Simulation summary

Sc4Si3 [I-43d]
functional: PET-OMat-S (machine-learned potential)
polycrystalline shear modulus in the Voigt-Reuss-Hill approximation: 47.89 GPa
Young's modulus (Voigt–Reuss–Hill average): 120.7 GPa
C11: 178.5 GPa
C12: 36.85 GPa
C44: 36.67 GPa
highest zone-center phonon frequency of the computed cell: 321.7 cm-1